{"compound": "Ag2PS3", "space_group": "P2_12_12_1, orthorhombic", "method": "DFT (r2SCAN)", "mean atoms-in-molecules (AIM) charge on Ag [e]": 0.46, "mean atoms-in-molecules (AIM) charge on P [e]": 1.26, "mean atoms-in-molecules (AIM) charge on S [e]": -0.73}
{"compound": "Ag2S", "space_group": "P4/nmm, tetragonal", "method": "DFT (r2SCAN)", "mean atoms-in-molecules (AIM) charge on Ag [e]": 0.33, "mean atoms-in-molecules (AIM) charge on S [e]": -0.66}
{"compound": "CuEr2KSe4", "space_group": "Cmcm, orthorhombic", "method": "DFT (r2SCAN)", "mean atoms-in-molecules (AIM) charge on K [e]": 0.81, "mean atoms-in-molecules (AIM) charge on Er [e]": 1.90, "mean atoms-in-molecules (AIM) charge on Cu [e]": 0.33, "mean atoms-in-molecules (AIM) charge on Se [e]": -1.24}
{"compound": "Al3La2Pd4Zn", "space_group": "P-4m2, tetragonal", "method": "DFT (r2SCAN)", "mean atoms-in-molecules (AIM) charge on La [e]": 1.57, "mean atoms-in-molecules (AIM) charge on Pd [e]": -1.85, "mean atoms-in-molecules (AIM) charge on Zn [e]": 0.10, "mean atoms-in-molecules (AIM) charge on Al [e]": 1.39}
{"compound": "GdSbSe", "space_group": "P4/nmm", "method": "r2SCAN+rVV10", "mean atoms-in-molecules (AIM) charge on Gd [e]": 1.76, "mean atoms-in-molecules (AIM) charge on Sb [e]": -0.49, "mean atoms-in-molecules (AIM) charge on Se [e]": -1.27}
{"compound": "HHoSe", "space_group": "P-6m2, hexagonal", "method": "DFT (r2SCAN)", "mean atoms-in-molecules (AIM) charge on Ho [e]": 1.85, "mean atoms-in-molecules (AIM) charge on H [e]": -0.62, "mean atoms-in-molecules (AIM) charge on Se [e]": -1.23}
{"compound": "CuF3H", "space_group": "P2_1/c, monoclinic", "method": "r2SCAN+U", "mean atoms-in-molecules (AIM) charge on Cu [e]": 1.46, "mean atoms-in-molecules (AIM) charge on H [e]": 0.75, "mean atoms-in-molecules (AIM) charge on F [e]": -0.74}
{"compound": "Cs2NbNiS4", "space_group": "Fddd, orthorhombic", "method": "r2SCAN+rVV10", "mean atoms-in-molecules (AIM) charge on Cs [e]": 0.82, "mean atoms-in-molecules (AIM) charge on Ni [e]": 0.52, "mean atoms-in-molecules (AIM) charge on Nb [e]": 1.80, "mean atoms-in-molecules (AIM) charge on S [e]": -0.99}
{"compound": "AuPd6Zn5", "space_group": "Immm, orthorhombic", "method": "DFT (r2SCAN)", "mean atoms-in-molecules (AIM) charge on Pd [e]": -0.36, "mean atoms-in-molecules (AIM) charge on Au [e]": -0.37, "mean atoms-in-molecules (AIM) charge on Zn [e]": 0.51}
{"compound": "AgFPbS", "space_group": "P4/nmm, tetragonal", "method": "DFT (r2SCAN)", "mean atoms-in-molecules (AIM) charge on Ag [e]": 0.33, "mean atoms-in-molecules (AIM) charge on Pb [e]": 1.40, "mean atoms-in-molecules (AIM) charge on S [e]": -0.93, "mean atoms-in-molecules (AIM) charge on F [e]": -0.80}
{"compound": "Ge2IrSe2Te2", "space_group": "C2/m, monoclinic", "method": "r2SCAN+rVV10", "mean atoms-in-molecules (AIM) charge on Ge [e]": 0.64, "mean atoms-in-molecules (AIM) charge on Ir [e]": -0.53, "mean atoms-in-molecules (AIM) charge on Te [e]": 0.14, "mean atoms-in-molecules (AIM) charge on Se [e]": -0.52}
{"compound": "Ge4IrLa2Pd3", "space_group": "P4mm, tetragonal", "method": "DFT (r2SCAN)", "mean atoms-in-molecules (AIM) charge on La [e]": 1.62, "mean atoms-in-molecules (AIM) charge on Ir [e]": -1.26, "mean atoms-in-molecules (AIM) charge on Pd [e]": -0.70, "mean atoms-in-molecules (AIM) charge on Ge [e]": 0.03}
{"compound": "Ca2LaSr6", "space_group": "P-1, triclinic", "method": "DFT (r2SCAN)", "mean atoms-in-molecules (AIM) charge on Sr [e]": 0.53, "mean atoms-in-molecules (AIM) charge on Ca [e]": -0.17, "mean atoms-in-molecules (AIM) charge on La [e]": -2.61}
{"compound": "Li13Cd3", "space_group": "Amm2", "method": "DFT (r2SCAN)", "mean atoms-in-molecules (AIM) charge on Li [e]": 0.84, "mean atoms-in-molecules (AIM) charge on Cd [e]": -3.32}
{"compound": "Cl6CoTlV", "space_group": "C2, monoclinic", "method": "r2SCAN+U+rVV10", "mean atoms-in-molecules (AIM) charge on Tl [e]": 0.80, "mean atoms-in-molecules (AIM) charge on Co [e]": 1.28, "mean atoms-in-molecules (AIM) charge on V [e]": 1.78, "mean atoms-in-molecules (AIM) charge on Cl [e]": -0.64}
{"compound": "Li2S3Th", "space_group": "C2/m, monoclinic", "method": "DFT (r2SCAN)", "mean atoms-in-molecules (AIM) charge on Li [e]": 0.91, "mean atoms-in-molecules (AIM) charge on Th [e]": 2.35, "mean atoms-in-molecules (AIM) charge on S [e]": -1.39}
{"compound": "Ca5Pd", "space_group": "Pnma, orthorhombic", "method": "DFT (r2SCAN)", "mean atoms-in-molecules (AIM) charge on Pd [e]": -3.42}
{"compound": "Mn2PtSb6", "space_group": "P-31m, trigonal", "method": "DFT (r2SCAN)", "mean atoms-in-molecules (AIM) charge on Mn [e]": 0.49, "mean atoms-in-molecules (AIM) charge on Pt [e]": -0.79, "mean atoms-in-molecules (AIM) charge on Sb [e]": -0.03}
{"compound": "AuCaPd2", "space_group": "R-3m, rhombohedral", "method": "DFT (r2SCAN)", "mean atoms-in-molecules (AIM) charge on Ca [e]": 1.44, "mean atoms-in-molecules (AIM) charge on Pd [e]": -0.44, "mean atoms-in-molecules (AIM) charge on Au [e]": -0.55}
{"compound": "Br2F4IrTl2", "space_group": "C2/m, monoclinic", "method": "r2SCAN+rVV10", "mean atoms-in-molecules (AIM) charge on Tl [e]": 0.81, "mean atoms-in-molecules (AIM) charge on Ir [e]": 1.76, "mean atoms-in-molecules (AIM) charge on Br [e]": -0.39, "mean atoms-in-molecules (AIM) charge on F [e]": -0.65}
{"compound": "Ba3Pt2Zn2As4", "space_group": "P-3m1", "method": "r2SCAN+rVV10", "mean atoms-in-molecules (AIM) charge on Ba [e]": 1.32, "mean atoms-in-molecules (AIM) charge on Pt [e]": -0.85, "mean atoms-in-molecules (AIM) charge on Zn [e]": 0.54, "mean atoms-in-molecules (AIM) charge on As [e]": -0.84}
{"compound": "C12H12ClCuN4O4S4", "space_group": "P-1, triclinic", "method": "r2SCAN+rVV10", "mean atoms-in-molecules (AIM) charge on Cu [e]": 0.95, "mean atoms-in-molecules (AIM) charge on C [e]": 0.26, "mean atoms-in-molecules (AIM) charge on O [e]": -1.05, "mean atoms-in-molecules (AIM) charge on N [e]": -1.34, "mean atoms-in-molecules (AIM) charge on H [e]": 0.09, "mean atoms-in-molecules (AIM) charge on S [e]": 0.28}
{"compound": "F7K2Li2Sr", "space_group": "C2/m, monoclinic", "method": "DFT (r2SCAN)", "mean atoms-in-molecules (AIM) charge on K [e]": 0.89, "mean atoms-in-molecules (AIM) charge on Li [e]": 0.91, "mean atoms-in-molecules (AIM) charge on Sr [e]": 1.73, "mean atoms-in-molecules (AIM) charge on F [e]": -0.76}
{"compound": "ordered TlSn0.5Ge0.5Br3", "space_group": "P2_1/c, monoclinic", "method": "r2SCAN+rVV10", "mean atoms-in-molecules (AIM) charge on Tl [e]": 0.71, "mean atoms-in-molecules (AIM) charge on Sn [e]": 1.19, "mean atoms-in-molecules (AIM) charge on Ge [e]": 1.01, "mean atoms-in-molecules (AIM) charge on Br [e]": -0.60}
{"compound": "CoFe3P2", "space_group": "Pmc2_1, orthorhombic", "method": "DFT (r2SCAN)", "mean atoms-in-molecules (AIM) charge on Fe [e]": 0.35, "mean atoms-in-molecules (AIM) charge on Co [e]": 0.37, "mean atoms-in-molecules (AIM) charge on P [e]": -0.70}
{"compound": "Y3Pd2PtSn3", "space_group": "P-62m", "method": "DFT (r2SCAN)", "mean atoms-in-molecules (AIM) charge on Y [e]": 1.70, "mean atoms-in-molecules (AIM) charge on Pd [e]": -1.50, "mean atoms-in-molecules (AIM) charge on Pt [e]": -1.58, "mean atoms-in-molecules (AIM) charge on Sn [e]": -0.18}
{"compound": "CuZn3", "space_group": "P63/mmc", "method": "DFT (r2SCAN)", "mean atoms-in-molecules (AIM) charge on Cu [e]": -0.20, "mean atoms-in-molecules (AIM) charge on Zn [e]": 0.07}
{"compound": "Ag2InSn", "space_group": "P4/mmm, tetragonal", "method": "DFT (r2SCAN)", "mean atoms-in-molecules (AIM) charge on Ag [e]": -0.14, "mean atoms-in-molecules (AIM) charge on In [e]": 0.25, "mean atoms-in-molecules (AIM) charge on Sn [e]": 0.03}
{"compound": "FeSe5Th2", "space_group": "C2/c, monoclinic", "method": "DFT (r2SCAN)", "mean atoms-in-molecules (AIM) charge on Fe [e]": 0.99, "mean atoms-in-molecules (AIM) charge on Th [e]": 2.26, "mean atoms-in-molecules (AIM) charge on Se [e]": -1.10}
{"compound": "AgAs3S5", "space_group": "C2/m, monoclinic", "method": "DFT (r2SCAN)", "mean atoms-in-molecules (AIM) charge on Ag [e]": 0.48, "mean atoms-in-molecules (AIM) charge on As [e]": 0.90, "mean atoms-in-molecules (AIM) charge on S [e]": -0.63}
{"compound": "NbIn", "space_group": "P21/m", "method": "DFT (r2SCAN)", "mean atoms-in-molecules (AIM) charge on Nb [e]": 0.35, "mean atoms-in-molecules (AIM) charge on In [e]": -0.35}
{"compound": "P3SiSn", "space_group": "Pnma, orthorhombic", "method": "DFT (r2SCAN)", "mean atoms-in-molecules (AIM) charge on Sn [e]": 0.98, "mean atoms-in-molecules (AIM) charge on Si [e]": 1.97, "mean atoms-in-molecules (AIM) charge on P [e]": -0.98}